First-principles data

Q: What does r2SCAN+rVV10 give for CuAlS2 (Pna21)?
A: The enthalpy of formation is -0.97 eV/atom.

Task: estimate the r²SCAN result for Cu₃Ga₄Al₇O₁₈ (#12).
Answer: conduction-band density of states effective mass 0.43 m_0, hole DOS mass 11.72 m_0, minimum interband spacing to the next-higher band over near-edge electron states 0.91 eV, lightest principal electron mass 0.42 m_0, effective electron mass mn* in the direction of largest mass 0.49 m_0 and energy separation between the CBM and the opposite-spin conduction band edge 0.00 eV

Task: estimate the r2SCAN+rVV10 result for LiBaGa₃N₄ (#84).
Answer: ρ 5.95 g/cm3, E_hull (compound itself excluded from the hull) 23 meV per atom and cohesion energy 4.28 eV/atom

Task: estimate the r2SCAN+rVV10 result for a (210)-oriented Ba₂BeSb₂ surface (#72).
Answer: surface formation energy 0.56 J/m2

Q: What does r²SCAN give for KLa₂Au₄ (#139)?
A: The net magnetization is 0.00 μB per atom.

Task: estimate the r2SCAN+D4 result for BiSb₄Te₂ (#166).
Answer: net magnetization 0.00 μB per atom

Q: What does r2SCAN+rVV10 give for K₂TiSb₂S₆ (#147)?
A: The B0 is 35 GPa.

Q: What does HSE06 give for Co₂MnFeS₄ (#82)?
A: The calculated bandgap energy is 2.28 eV.